DFT results

SiO2, recoiling O atom, α-quartz structure, bonded to 2 Si, 180-atom cell at 0 K, kicked about 3° off [0001], 68° from pointing at a bonded neighbour, on a line that passes 1.2 Å from the O atom 3.0 Å ahead, one trajectory after a recoil of 14.3 eV by r2SCAN molecular dynamics → E$_{pot}$(t = 27.98 fs) − E$_{pot}$(perfect crystal) 11.16 eV, E$_{pot}$(t = 41.48 fs) − E$_{pot}$(perfect crystal) 11.96 eV, E$_{pot}$(t = 63.83 fs) − E$_{pot}$(perfect crystal) 10.52 eV, E$_{pot}$(t = 93.43 fs) − E$_{pot}$(perfect crystal) 11.11 eV, E$_{pot}$(t = 138.43 fs) − E$_{pot}$(perfect crystal) 10.48 eV, E$_{pot}$(t = 209.68 fs) − E$_{pot}$(perfect crystal) 10.26 eV
low-density amorphous InGaZnO$_4$ (4.75 g/cm³), In atom (bonded to 5 O; 3.10 Å from the defect) at interstitial H (charge -1; as H on metal; nearest metals Zn at 1.6 Å, In at 2.5 Å, Zn at 2.7 Å, Zn at 3.0 Å and In at 3.1 Å) by HSE06 on r2SCAN geometries (remark: such values missed their lab check, which had only other elements; a learned potential made the glass; usually not the lowest form at this charge; includes a lasting rearrangement of the glass) → ¹¹⁵In C_Q -158 MHz